triclinic C<sub>10</sub>H<sub>12</sub>As<sub>2</sub>O<sub>4</sub> [P-1, No. 2] was studied in PBEsol+D3(BJ), where its calculated band gap equals 4.01 eV.
monoclinic NaNiO<sub>2</sub> [P2/c, No. 13] was studied in PBEsol, where its magnetic moment equals 0.00 μB/atom.
Within PBEsol, orthorhombic LaScPtFeZn<sub>4</sub> [Amm2, No. 38] is found to have a formation energy of -0.33 eV/atom.
cubic TiMo<sub>2</sub>Mn [F-43m, No. 216] was studied in AM05, where its calculated band gap equals 0.00 eV.
triclinic SrVSbO<sub>6</sub> [P-1, No. 2] (ordered P-1 structure with 67% unlike-atom pairs) was studied in vdW-DF-cx (remark: doubtful: it includes the strain energy of another functional's geometry), where its energy relative to the Cm order equals -7.297 meV/atom.
tetragonal AuGaCl<sub>4</sub> [I-4, No. 82] was studied in PET-MAD-S 1.6 (machine-learned potential) (remark: doubtful: it relaxed to a cell whose proportions differ from the given one's by over 8%), where its formation energy equals -0.91 eV/atom.
Within LDA, AlBN2 [Pmm2] is found to have a hole mass (harmonic mean over directions) of 1.708 m_e.
Within r²SCAN, rhombohedral GaScO<sub>3</sub> [R3m, No. 160] is found to have a volume of 11.6 Å³/atom.